Simulation summary

Ge$_{2}$SeTe (R3m, #160) (R3m configuration, 55% heteroatomic pairs) was studied in vdW-DF2 (remark: doubtful: it includes the strain energy of another functional's geometry), where its relative energy vs. the R3m ordering with 40% heteroatomic pairs equals -10.74 meV per atom.